Task: estimate the DFT (PBEsol) result for rhombohedral AlGaO$_6$Sc$_2$ (#146) (remark: doubtful).
Answer: electron band mass 2.45 m₀

Q: What does SCAN give for rhombohedral Pb$_8$S$_6$SeTe (#166) (-1.5% axial strain along [0001] at fixed cross-section)?
A: The electron band mass is 0.15 m₀.

Task: estimate the DFT-LDA result for monoclinic ordered Ga$_{0.5}$Al$_{0.5}$As (#8).
Answer: electron band mass 0.07 m₀

Task: estimate the rev-vdW-DF2 result for orthorhombic ordered Sc$_{0.5}$In$_{0.5}$N (#65).
Answer: electron band mass 0.17 m₀

Task: estimate the DFT (PBE) result for GeSi2O6 (C2) (+0.5% biaxial strain in the (010) plane).
Answer: electron band mass 0.55 m₀

Q: What does DFT (r2SCAN) give for β-trisilicon tetranitride (at a pressure of 10 GPa)?
A: The electron band mass is 0.49 m₀.
Experiment gives Si3N4 (amorphous) an electron mass of 0.5 m_e (film, approximate value).

Q: What does GLLB-SC give for cubic barium zirconium oxide?
A: The electron band mass is 0.60 m₀.

Q: What does vdW-DF-C09 give for YGe2TaO6 (Fm-3m)?
A: The electron band mass is 0.28 m₀.